DFT results

According to PBE+D3(BJ), Janus SnSSe (P3m1) (P3m1 order with 50% unlike pairs) has a relative energy vs. the P3m1 ordering with 20% heteroatomic pairs of 2.255 meV per atom.

At the r²SCAN level, monoclinic GeSi3O8 (C2/m, monoclinic) (under biaxial strain of +2% in the (010) plane) shows an electron effective mass of 0.45 m_e.

According to r²SCAN, a nanosheet of HfZrSe4 (under an in-plane biaxial strain of +1%) has an IP of 6.03 eV.

At the GGA-PBEsol level, orthorhombic Pb2BiTaO6 (Amm2, orthorhombic) shows a V/N of 16.6 A^3/atom.

According to GGA-PBE, tetragonal Ni4SiAs8 (I41/a, tetragonal) has a max. atomic spin moment m_s of 0.000 Bohr magnetons.

According to HSE03, monoclinic VPO5 (C2/c, monoclinic) has a calculated band gap of 2.11 eV.

At the vdW-DF-cx level, rhombohedral ScZnAlO4 (R3m, rhombohedral) shows a calculated smallest direct gap of 3.404 eV.

At the r²SCAN level, cubic Mn8CN (Fm-3m, cubic) (remark: doubtful: the result may owe much to the strain of another method's geometry) shows a net magnetic moment μ of 2.24 μ_B/atom.

At the HSE06@PBE level, a sheet of In2GaSe3 (-1% uniaxial strain along a shortest lattice vector) shows a calculated smallest direct gap of 2.615 eV.

According to GGA-PBEsol, orthorhombic RuAg (Cmmm, orthorhombic) (constrained to the CoAg lattice) has a DOS within ~0.2 eV of E_F of 1.370 states/eV per atom and an avg. Fermi velocity v_F of 3.476 10⁵ m/s.

According to GW (G0W0@LDA), hexagonal LiBaAs (P-6m2, hexagonal) has a calculated band gap of 0.79 eV.

According to PBE0+D3(BJ)-ATM, trigonal AgCuBr2 (P3m1, trigonal) has a calculated band gap of 2.74 eV.